Computed values

| Compound | Case | Theory | Remark | net number of Mo atoms deposited per unit area per cycle at 100 °C [atoms/nm²] | net number of Mo atoms deposited per unit area per cycle at 200 °C [atoms/nm²] |
|---|---|---|---|---|---|
| Mo deposition on Mo(110) by thermal ALD (first pulse Mo((CH₃)₃CN)2(N(CH₃)₂)2, second pulse (CH₃)₃CNH₂) | doses: 10 Pa for 2 s then 100 Pa for 10 s, with 5 s purges | a mean-field microkinetic model on rev-vdW-DF2 (worse than guessing on published processes) | this model missed its lab check; the model has no sink for the precursor's carbon, so any that stays limits growth; saturation is unsure, as dense layers rebuild the surface; no growth of Mo, with solid C favoured; that may be false, as this functional puts deposition too far uphill | 0.00 | 0.00 |